Relaxed structures from a DFT study of CH2NC adsorbed on Ni-terminated δ-Ni2Si(100) (axes b < a < c) precovered with 15.3 Si per nm²

They can include metastable forms and reference structures, such as a clean host or a free molecule. Learned potentials proposed many of the starting structures, and made any amorphous part.

A slab (C2H2NNi48Si40), relaxed in rev-vdW-DF2 with the first 32 atoms held:
93
Lattice="10.2355 0 0 -0.551 10.2207 0 0 0 25" pbc="T T F"
Ni 0.311 1.679 6
Ni 7.85 4.234 6
Ni 5.154 6.789 6
Ni 2.457 9.344 6
Ni 4.737 0.949 6.646
Ni 2.041 3.504 6.646
Ni 9.58 6.059 6.646
Ni 6.883 8.614 6.646
Si 9.008 0.055 6.872
Si 6.311 2.61 6.872
Si 3.615 5.165 6.872
Si 0.918 7.72 6.872
Si 2.542 1.332 7.232
Si -0.155 3.887 7.232
Si 7.384 6.443 7.232
Si 4.687 8.998 7.232
Ni 8.507 2.226 7.459
Ni 5.81 4.782 7.459
Ni 3.114 7.337 7.459
Ni 0.417 9.892 7.459
Ni 6.777 0.401 8.104
Ni 4.081 2.956 8.104
Ni 1.384 5.511 8.104
Ni 8.923 8.067 8.104
Ni 0.762 2.154 8.508
Ni 8.3 4.709 8.508
Ni 5.604 7.264 8.508
Ni 2.907 9.819 8.508
Ni 9.268 0.329 9.154
Ni 6.571 2.884 9.154
Ni 3.874 5.439 9.154
Ni 1.178 7.994 9.154
Si 5.003 1.231 9.321
Si 2.299 3.785 9.286
Si 9.846 6.343 9.323
Si 7.149 8.893 9.283
Si 8.78 2.485 9.704
Si 6.063 5.063 9.729
Si 3.374 7.618 9.692
Si 0.686 10.165 9.701
Ni 2.799 1.605 9.908
Ni 0.106 4.168 9.908
Ni 7.649 6.724 9.907
Ni 4.943 9.279 9.906
Ni 7.289 0.868 10.65
Ni 4.516 3.469 10.611
Ni 1.883 6.044 10.669
Ni 9.423 8.616 10.684
Ni 7.826 4.153 11.015
Ni 0.208 1.532 11.13
Ni 5.016 6.705 11.136
Ni 2.336 9.186 11.164
Ni 1.979 3.504 11.55
Ni 6.858 8.575 11.523
Ni 4.661 0.871 11.602
Ni 9.481 6.013 11.579
Si 6.227 2.507 11.884
Si 0.812 7.62 12.042
Si 2.442 1.306 12.125
Si 9.985 3.816 12.132
Si 3.543 5.081 12.068
Si 7.3 6.413 12.145
Si 4.657 8.896 12.127
Si 8.373 10.184 12.145
Ni 5.881 4.687 12.487
Ni 8.417 2.236 12.605
Ni 3.15 7.266 12.842
Ni 0.388 9.891 12.807
Ni 6.73 0.211 13.124
Ni 4 2.898 13.082
Ni 1.159 5.45 13.109
Ni 8.796 7.99 13.123
Si 2.459 9.332 13.6
Si 0.229 1.669 13.743
Si 5.084 6.552 13.836
Si 4.576 0.822 14.122
Si 1.888 3.372 14.058
Si 7.544 3.929 14.086
Si 9.226 5.676 14.184
Si 6.668 8.356 14.228
Si 5.258 4.354 14.749
Si 1.856 7.025 14.726
Si 7.716 1.647 14.844
Si 0.191 8.746 14.9
C 9.479 1.229 15.35
Si 3.734 2.684 15.503
Si 8.498 7.5 15.539
Si 0.952 5.017 15.575
Si 5.688 10.189 15.573
H 1.723 0.594 16.058
N 9.847 0.49 16.319
C 0.364 10.095 16.298
H 0.579 9.602 17.257

A slab (C2H2NNi48Si40), relaxed in rev-vdW-DF2 with the first 32 atoms held:
93
Lattice="10.2355 0 0 -0.551 10.2207 0 0 0 25" pbc="T T F"
Ni 0.311 1.679 6
Ni 7.85 4.234 6
Ni 5.154 6.789 6
Ni 2.457 9.344 6
Ni 4.737 0.949 6.646
Ni 2.041 3.504 6.646
Ni 9.58 6.059 6.646
Ni 6.883 8.614 6.646
Si 9.008 0.055 6.872
Si 6.311 2.61 6.872
Si 3.615 5.165 6.872
Si 0.918 7.72 6.872
Si 2.542 1.332 7.232
Si -0.155 3.887 7.232
Si 7.384 6.443 7.232
Si 4.687 8.998 7.232
Ni 8.507 2.226 7.459
Ni 5.81 4.782 7.459
Ni 3.114 7.337 7.459
Ni 0.417 9.892 7.459
Ni 6.777 0.401 8.104
Ni 4.081 2.956 8.104
Ni 1.384 5.511 8.104
Ni 8.923 8.067 8.104
Ni 0.762 2.154 8.508
Ni 8.3 4.709 8.508
Ni 5.604 7.264 8.508
Ni 2.907 9.819 8.508
Ni 9.268 0.329 9.154
Ni 6.571 2.884 9.154
Ni 3.874 5.439 9.154
Ni 1.178 7.994 9.154
Si 5.006 1.236 9.301
Si 2.303 3.785 9.301
Si 9.848 6.335 9.329
Si 7.159 8.885 9.293
Si 8.768 2.493 9.736
Si 6.068 5.066 9.684
Si 3.376 7.617 9.723
Si 0.687 10.173 9.674
Ni 2.815 1.611 9.902
Ni 0.106 4.158 9.917
Ni 7.657 6.714 9.917
Ni 4.959 9.278 9.868
Ni 7.248 0.877 10.623
Ni 1.877 6.018 10.648
Ni 4.543 3.511 10.667
Ni 9.42 8.604 10.674
Ni 7.747 4.194 11.045
Ni 0.247 1.525 11.113
Ni 5.074 6.665 11.11
Ni 2.307 9.258 11.146
Ni 4.694 0.894 11.572
Ni 1.984 3.469 11.565
Ni 9.551 5.938 11.59
Ni 6.917 8.546 11.566
Si 6.207 2.542 11.963
Si 0.81 7.62 11.989
Si 2.453 1.278 12.105
Si 3.533 5.08 12.093
Si 7.327 6.327 12.137
Si 4.719 8.942 12.071
Si 8.394 10.207 12.06
Si 10.017 3.775 12.163
Ni 8.4 2.261 12.495
Ni 3.146 7.358 12.611
Ni 5.825 4.717 12.721
Ni 0.352 9.895 12.862
Ni 6.754 0.293 13.097
Ni 3.936 2.864 13.12
Ni 1.297 5.385 13.14
Ni 8.882 7.784 13.155
Si 2.493 9.364 13.588
Si 5.087 6.734 13.736
Si 0.005 1.549 13.843
Si 4.669 0.782 14.124
Si 1.791 3.131 14.114
Si 6.759 8.425 14.108
Si 7.439 3.943 14.264
Si 9.183 5.666 14.324
Si 1.999 7.066 14.532
Si 8.049 1.68 14.777
Si 0.203 8.61 14.765
Si 5.085 4.122 14.982
C 4.313 5.832 15.218
Si 0.852 4.783 15.44
Si 6.507 0.016 15.521
Si 3.626 2.361 15.547
Si 8.478 7.6 15.623
N 3.161 6.255 15.738
C 2.271 5.506 16.628
H 2.786 4.675 17.131
H 1.845 6.191 17.375

A slab (C2H2NNi48Si40), relaxed in rev-vdW-DF2 with the first 32 atoms held:
93
Lattice="10.2355 0 0 -0.551 10.2207 0 0 0 25" pbc="T T F"
Ni 0.311 1.679 6
Ni 7.85 4.234 6
Ni 5.154 6.789 6
Ni 2.457 9.344 6
Ni 4.737 0.949 6.646
Ni 2.041 3.504 6.646
Ni 9.58 6.059 6.646
Ni 6.883 8.614 6.646
Si 9.008 0.055 6.872
Si 6.311 2.61 6.872
Si 3.615 5.165 6.872
Si 0.918 7.72 6.872
Si 2.542 1.332 7.232
Si -0.155 3.887 7.232
Si 7.384 6.443 7.232
Si 4.687 8.998 7.232
Ni 8.507 2.226 7.459
Ni 5.81 4.782 7.459
Ni 3.114 7.337 7.459
Ni 0.417 9.892 7.459
Ni 6.777 0.401 8.104
Ni 4.081 2.956 8.104
Ni 1.384 5.511 8.104
Ni 8.923 8.067 8.104
Ni 0.762 2.154 8.508
Ni 8.3 4.709 8.508
Ni 5.604 7.264 8.508
Ni 2.907 9.819 8.508
Ni 9.268 0.329 9.154
Ni 6.571 2.884 9.154
Ni 3.874 5.439 9.154
Ni 1.178 7.994 9.154
Si 4.997 1.222 9.281
Si 2.305 3.784 9.312
Si 9.84 6.335 9.279
Si 7.148 8.894 9.315
Si 8.772 2.497 9.711
Si 6.068 5.061 9.709
Si 3.371 7.615 9.716
Si 0.682 10.166 9.712
Ni 2.801 1.61 9.909
Ni 0.113 4.16 9.899
Ni 7.642 6.726 9.901
Ni 4.95 9.272 9.908
Ni 7.252 0.899 10.629
Ni 4.553 3.457 10.627
Ni 1.854 6.033 10.654
Ni 9.424 8.57 10.661
Ni 0.257 1.607 11.09
Ni 7.789 4.168 11.057
Ni 5.095 6.732 11.083
Ni 2.357 9.243 11.125
Ni 9.534 6.014 11.508
Ni 4.728 0.94 11.551
Ni 1.983 3.497 11.595
Ni 6.878 8.559 11.598
Si 6.261 2.557 11.985
Si 3.562 5.102 11.97
Si 8.398 10.217 11.98
Si 2.502 1.314 12.136
Si 10.001 3.84 12.131
Si 7.341 6.364 12.134
Si 0.83 7.627 12.093
Si 4.672 8.96 12.135
Ni 8.485 2.224 12.569
Ni 5.806 4.762 12.568
Ni 3.145 7.3 12.606
Ni 0.387 9.917 12.636
Ni 6.757 0.288 13.112
Ni 3.968 2.928 13.109
Ni 1.154 5.457 13.125
Ni 8.875 7.843 13.129
Si 2.487 9.368 13.646
Si 4.644 0.853 14.083
Si 0.126 1.382 14.08
Si 1.78 3.235 14.128
Si 7.581 3.957 14.13
Si 4.843 6.598 14.101
Si 6.608 8.343 14.14
Si 9.274 5.742 14.282
Si 2.324 6.784 14.74
Si 8.056 1.66 14.789
Si 5.267 4.313 14.79
Si -0.094 9.077 14.764
C 1.73 8.563 15.248
Si 6.445 0.04 15.518
Si 3.732 2.623 15.507
Si 1 5.003 15.553
Si 8.419 7.656 15.551
N 2.378 8.996 16.425
H 0.773 10.127 17.16
C 1.817 9.773 17.27
H 2.384 10.101 18.146
